Simulation summary

Within GAM, a (010) film of MgCdZnTe3 (ca. 9 Å thick, in the ordered crystal's own setting, outermost Te sites occupied by Se) is found to have a valence band maximum below the vacuum level of 5.50 eV.

Within HSE06, a (11-20) slab of CuGeAsS (R3m) (thickness t = 7.6 Å) is found to have a valence band maximum below the vacuum level of 5.59 eV.

Within HSE06, a (010) slab of double perovskite MgLa2IrO6 (thickness t = 8.4 Å) is found to have a largest single-site spin moment (m_max) of 0.553 Bohr magnetons.

Within HSE06, the neutral selenium vacancy (site 2 of 4) in TaMo3Se4Te4 (P1) (24-atom cell, chemical potentials of the pure elements) (remark: doubtful: it includes the strain energy of another functional's geometry) is found to have a formation enthalpy of 2.72 eV.

Within r²SCAN, a (11-20) slab of SrGeTeO6 (P312) (thickness t = 7.6 Å) is found to have a surface formation energy of 1.32 J m⁻².

Within EAM (force field), ordered Ta2W0.5Mo2.5 (P4/mmm) is found to have a second-order elastic constant C44 of 105.4 GPa, a Hill-averaged Poisson ratio of 0.319, an isotropic aggregate VP of 5.097 km/s, a polycrystalline transverse sound velocity of 2.630 km/s and a Debye characteristic temperature from elastic data of 344.1 K.

Mn substituting for Ir (4-fold site) in Sc2VIr5B2 (P4/mbm) (1 in 20) was studied in PBEsol+DMFT, where its largest long-lived d-shell local moment in the paramagnetic state equals 0.627 Bohr magnetons and its maximum equal-time d-shell moment equals 1.885 Bohr magnetons.

Within r²SCAN+D3(BJ), a sheet of ordered Hf0.25Zr0.75S2 (P2/m) (1-layer) is found to have an electron affinity χ of 5.23 eV.

A (100) slab of Ca2MgPd2 (Immm) (thickness t = 8.6 Å) was studied in vdW-DF-cx, where its N(E) within ~0.2 eV of EF equals 0.495 states/eV per atom.

Bi substituting for Sb in Zn2Sn2P3Sb (C2) (1 in 4) was studied in HSE06, where its calculated largest spacing between adjacent energy levels near the Fermi level equals 0.973 eV and its calculated energy gap between occupied and unoccupied states equals 0.973 eV.

Substitutional indium on the zinc site in CdZnSeTe (Pmn21) (substituted fraction x = 1/8) was studied in GGA-PBEsol, where its substitutional energy equals 0.99 eV.

Within PBEsol+DMFT, CaRh2Ge2 (I4/mmm) is found to have a largest long-lived d-shell local moment in the paramagnetic state of 0.047 Bohr magnetons, a maximum equal-time d-shell moment of 1.160 Bohr magnetons and a quasiparticle mass enhancement of 1.057.